DFT results

| formula | space group | case | functional | result |
|---|---|---|---|---|
| Ta<sub>16</sub>Cu<sub>2</sub>Au<sub>2</sub>AlGa<sub>3</sub> | I422 | at a pressure of 3 GPa | DFT-PBEsol | density of states within about 0.4 eV of the Fermi level 0.666 states/eV per atom |
| Nb<sub>4</sub>Mo | R-3m | - | DFT-PBEsol | volume 17.0 Å³/atom |